r2SCAN run on SrNb2O6 (space group C2/m) (remark: without LO-TO splitting) finished: highest-frequency Γ mode without LO–TO splitting = 858 cm-1
r2SCAN run on Ga₅B₃N₆As₂ (space group #156) finished: theoretical band gap E_g = 0.00 eV
PBEsol run on Mn₂GaGe (space group #225) finished: single-crystal elastic constant C12 = 157.2 GPa, single-crystal elastic constant C44 = 68.01 GPa, maximum spin magnetic moment on a single atom = 1.350 Bohr magnetons, Poisson's ratio (Hill) = 0.367, polycrystalline P-wave velocity = 5.408 km s⁻¹, transverse acoustic velocity v_T in polycrystalline form = 2.479 km s⁻¹
SevenNet-0 (machine-learned potential) run on Zr₄O₂SbS (space group #187) finished: isotropic shear modulus μ (Hill approximation) = 41.26 GPa, Hill Young's modulus E_H = 113.0 GPa, single-crystal elastic constant C11 = 178.6 GPa, single-crystal elastic constant C12 = 91.69 GPa, single-crystal elastic constant C13 = 141.3 GPa, single-crystal elastic constant C33 = 281.5 GPa
r2SCAN run on BaCuP (space group #187) finished: length of lattice vector a = 4.176 Å, cell length c = 4.611 Å, crystal density = 5.529 g cm⁻³, average nearest-neighbor distance = 2.719 Å
r2SCAN run on GaAs (space group #194) finished: D(E) averaged from about 0.2 eV below to about 0.2 eV above E_F = 0.387 states/eV per atom, mean magnitude of the group velocity on the Fermi surface = 8.337 10⁵ m/s, E − E_ZB = 454.8 meV atom⁻¹
HSE06 run on Zn₂SnGeSb₄ (space group #82) finished: theoretical band gap E_g = 0.46 eV
r2SCAN run on Ni2Ag2Zn (space group I4/mmm) finished: crystal density = 9.764 g cm⁻³, average nearest-neighbor distance = 2.540 Å, length of lattice vector a = 2.812 Å, cell length c = 17.14 Å, Ni-site bond length averaged over the 13 nearest neighbours = 2.662 Å
HLE16 run on Sr₂Cu₂ZrSe₅ (space group #12) finished: theoretical band gap E_g = 0.42 eV
optB88-vdW run on LaOF (space group #216) finished: frequency of the lowest Γ-point optical mode (negative values denote imaginary frequencies) = 249.8 cm-1
r2SCAN run on ZrZn₂Sb (space group #119) finished: length of lattice vector a = 4.007 Å, cell length c = 9.254 Å, crystal density = 7.684 g cm⁻³, average nearest-neighbor distance = 2.833 Å
PET-MAD-S 1.6 (machine-learned potential) run on BaPdAlIn (space group #160) finished: frequency of the lowest Γ-point optical mode (negative values denote imaginary frequencies) = 73.72 cm-1